Simulation summary

Formula & Space group & Functional & Theoretical density [g/cm^3] & Energy relative to competing phases [meV/atom] & E_coh [eV/atom] & experiment \\
\hline
Rb2SnAs2 & Ibam & r2SCAN+rVV10 & 4.07 & -7 & 2.80 & - \\
Ba3(AsO4)2 (barium arsenate) & R-3m & DFT-r2SCAN & 5.57 & -171 & 5.18 & density 5.6 g/cm³ (trigonal) \\